With vdW-DF2, we obtain for a two-dimensional crystal of monoclinic NbVS<sub>5</sub> (P2<sub>1</sub>/m) (thickness of 2 layers) a density of states within about 0.2 eV of the Fermi level of 0.393 states/eV per atom. With MS-B86bl, we obtain for tetragonal TiPt<sub>2</sub>Al(110) surface (P4/mmm) (4.0 Å thick film) (remark: doubtful: it includes the strain energy of another functional's geometry) a surface energy of 1.90 J/m2. Calculations on an Au-for-Sn substitution in monoclinic SnGaF<sub>5</sub> (C2/c) (sublattice concentration 1/4) with HSE06 (remark: doubtful: it includes the strain energy of another functional's geometry) yield a substitution energy of 4.85 eV. With HSE06, we obtain for the (110) surface of Y3Au2Ga (P4/mmm) (7.5 Å film) a density of states within about 0.2 eV of the Fermi level of 0.737 states/eV per atom. With r2SCAN+SOC, we obtain for an Ir-for-Pb substitution in orthorhombic PbO<sub>2</sub> (Pnma) (sublattice concentration 1/8) a density of states within about 0.4 eV of the Fermi level of 0.092 states/eV per atom. With r2SCAN+SOC, we obtain for Ca substituting for Ti in Ti3Pt (Pm-3n) (1 in 24) a density of states within about 0.4 eV of the Fermi level of 1.204 states/eV per atom. With r2SCAN+D3(BJ), we obtain for a two-dimensional crystal of rhombohedral HfS<sub>2</sub> (R-3m) (thickness 1 layer) a calculated smallest direct gap of 2.411 eV. With PBEsol, we obtain for monoclinic Zr<sub>2</sub>GaSe<sub>4</sub> (P2/m) a volume of 25.1 Å³/atom. Calculations on monoclinic Ti<sub>2</sub>N<sub>2</sub>Se (C2/m) with r2SCAN yield a density of states within about 0.4 eV of the Fermi level of 0.134 states/eV per atom. Calculations on a neutral Pt interstitial in Mg3Pt3Al2 (P63/mcm) (32-atom cell, from the pure elements) with LDA (remark: doubtful: it includes the strain energy of another functional's geometry) yield a defect formation energy of 0.09 eV. With BLYP, we obtain for hexagonal CrMo<sub>2</sub>CN<sub>2</sub>(11-20) surface (P-6m2) (7.0 Å thick film) (remark: doubtful: it includes the strain energy of another functional's geometry) a surface energy of 2.03 J/m2. With PBEsol, we obtain for a neutral Cs vacancy in Cs4CaF5 (I4/m) (30-atom cell) a density of states within about 0.4 eV of the Fermi level of 0.153 states/eV per atom. With HSE06, we obtain for Cd substituting for Al (4-fold site) in CaAl2SiO6 (Cc) (1 in 8) a substitution energy of 8.70 eV. With r2SCAN+rVV10, we obtain for Ag2PbMnCl6 (R-3) a largest spin moment on one atom of 4.555 μB. With TPSS, we obtain for monoclinic Y<sub>2</sub>NBr<sub>3</sub> (C2/m) a calculated band gap of 1.86 eV. With r2SCAN+rVV10, we obtain for a neutral In vacancy (next to 1 In and 3 Se) in hexagonal InGaSe<sub>2</sub> (P-6m2) (vs. pure elements, 48 atoms/cell) (remark: doubtful) a defect formation energy of 2.88 eV.